First-principles data

## Ti-terminated rock-salt TiN(111) / bcc W(110) junction, bottom-to-top order, commensurate at 9:10 surface unit cells, ≤0.9% strain, close-packed directions aligned
LAK + Landauer transport results
remark: the same calculation in r2SCAN missed its lab check on sharp joins of pure metals; an idealized interface
specific resistance: 1.90 fΩ m²
mean electron reflection probability (incident from the lower TiN): 74.7 %
mean electron reflection probability (incident from the upper W): 53.0 %
Landauer conductance per area: 0.3354 ×10¹⁵ S/m²

## the bcc W(110) / one sheet of graphene / bcc W(110) junction, listed from the bottom up, matched at 8:11:8 surface cells, strained by up to 2%, each crystal's close-packed rows turned from the last one's by 11° then 11°, taking the sheet's zigzag rows
r2SCAN + Landauer transport results
remark: this method missed its lab check on sharp joins of pure metals; an idealized interface; a layer is distorted or partly rebuilt
specific resistance: 2.94 fΩ m²
mean electron reflection probability: 70.5 %
Landauer conductance per area: 0.2397 ×10¹⁵ S/m²

## the Σ37 (750)[001] symmetric tilt grain boundary in fcc Al
r2SCAN + Landauer transport results
remark: this method missed its lab check
specific resistance: 0.378 fΩ m²
mean electron reflection probability: 34.3 %
Landauer conductance per area: 0.9071 ×10¹⁵ S/m²

## asymmetric 40.5° grain boundary (5 -14 3)/(-5 -13 6) (Σ23) in bcc Ta
r2SCAN + Landauer transport results
remark: this method missed its lab check
specific resistance: 0.876 fΩ m²
mean electron reflection probability (incident from the (5 -14 3) grain): 60.5 %
mean electron reflection probability (incident from the (-5 -13 6) grain): 60.2 %
Landauer conductance per area: 0.6893 ×10¹⁵ S/m²

## Σ5 (110)/(7-10)[001] asymmetric tilt grain boundary in bcc W
PBEsol+SOC + Landauer transport results
remark: the same calculation in r2SCAN missed its lab check
specific resistance: 1.74 fΩ m²
mean electron reflection probability (incident from the (110) grain): 55.9 %
mean electron reflection probability (incident from the (7-10) grain): 59.4 %
Landauer conductance per area: 0.3310 ×10¹⁵ S/m²

## Al3Sc(111)/Si/Al3Sc(111) contact (L1_2 leads, 8.1 Si atoms/nm²), layers from bottom to top, close-packed rows in parallel, the two leads related by a twin
PBEsol + Landauer transport results
remark: the same calculation in r2SCAN missed its lab check on sharp joins of pure metals; an idealized interface
specific resistance: 0.987 fΩ m²
mean electron reflection probability: 34.8 %
Landauer conductance per area: 0.3528 ×10¹⁵ S/m²

## the Σ31 (7-32)[11-2] symmetric tilt grain boundary in fcc Cu
LAK + Landauer transport results
remark: the same calculation in r2SCAN missed its lab check; a lower structure may exist
specific resistance: 0.0968 fΩ m²
mean electron reflection probability: 9.91 %
Landauer conductance per area: 1.023 ×10¹⁵ S/m²

## Σ33 (118)[1-10] symmetric tilt grain boundary in bcc Nb
r2SCAN + Landauer transport results
remark: this method missed its lab check
specific resistance: 0.600 fΩ m²
mean electron reflection probability: 53.7 %
Landauer conductance per area: 0.8951 ×10¹⁵ S/m²

## fcc-Ir(111)/C/fcc-Ir(111) with an interfacial C areal density of 3.5 nm⁻², from bottom to top, no twist between close-packed directions, aligned leads
PBEsol + Landauer transport results
remark: the same calculation in r2SCAN missed its lab check on sharp joins of pure metals; an idealized interface
specific resistance: 0.158 fΩ m²
mean electron reflection probability: 23.0 %
Landauer conductance per area: 1.459 ×10¹⁵ S/m²

## 90-degree asymmetric boundary joining the (1 0 -3) and (-5 3 6) faces of two Os2Al3-type Ru2Al3 grains
PBEsol + Landauer transport results
remark: the same calculation in r2SCAN missed its lab check on pure metals' clean boundaries
specific resistance: 2.79 fΩ m²
mean electron reflection probability (incident from the (1 0 -3) grain): 53.9 %
mean electron reflection probability (incident from the (-5 3 6) grain): 60.2 %
Landauer conductance per area: 0.2040 ×10¹⁵ S/m²

## Σ57 (227)[1-10] symmetric tilt grain boundary in fcc Rh
r2SCAN + Landauer transport results
remark: this method missed its lab check; may include another fault beside the boundary
specific resistance: 0.326 fΩ m²
mean electron reflection probability: 43.6 %
Landauer conductance per area: 1.337 ×10¹⁵ S/m²

## asymmetric 43.2° grain boundary (5 -8 4)/(-10 -2 1) (Σ35) in CsCl-type IrAl
PBEsol+SOC + Landauer transport results
remark: the same calculation in r2SCAN missed its lab check on pure metals' clean boundaries; a form of nearly equal energy has another resistance; may not be converged
specific resistance: 7.70 fΩ m²
mean electron reflection probability (incident from the (5 -8 4) grain): 70.0 %
mean electron reflection probability (incident from the (-10 -2 1) grain): 71.2 %
Landauer conductance per area: 0.09178 ×10¹⁵ S/m²

## Σ13 (320)[001] symmetric tilt grain boundary in bcc Mo
PBEsol + Landauer transport results
remark: the same calculation in r2SCAN missed its lab check
specific resistance: 0.644 fΩ m²
mean electron reflection probability: 44.2 %
Landauer conductance per area: 0.6867 ×10¹⁵ S/m²

## the Ir2Si-terminated MnP-type IrSi(101) / 4 atomic planes of hcp Ru(0001) / Ir2Si-terminated MnP-type IrSi(101) junction, listed from the bottom up, matched at 3:12:3 surface cells, strained by up to 2.8%, close-packed rows parallel, the two leads aligned
r2SCAN + Landauer transport results
remark: this method missed its lab check on sharp joins of pure metals; an idealized interface; may not be converged; a lower structure may exist
specific resistance: 8.00 fΩ m²
mean electron reflection probability: 64.2 %
Landauer conductance per area: 0.08028 ×10¹⁵ S/m²

## Σ7 (111) twist grain boundary in fcc Au
LAK + Landauer transport results
remark: the same calculation in r2SCAN missed its lab check
specific resistance: 0.115 fΩ m²
mean electron reflection probability: 8.87 %
Landauer conductance per area: 0.7742 ×10¹⁵ S/m²

## bcc Mo(110) / about 7 Å of melt-quenched MoO2 / hcp Ru(0001) junction, the lowest in energy of 3 small samples, listed from the bottom up, matched at 14:15 surface cells, strained by up to 1.4%, each crystal's close-packed rows turned from the last one's by 11°
PBEsol + Landauer transport results
remark: the same calculation in r2SCAN missed its lab check on sharp joins of pure metals; a learned potential made the glass; the film has reacted with the leads; its magnetic state is unsure
specific resistance: 4.92 fΩ m²
mean electron reflection probability (incident from the lower Mo): 85.4 %
mean electron reflection probability (incident from the upper Ru): 89.3 %
Landauer conductance per area: 0.1777 ×10¹⁵ S/m²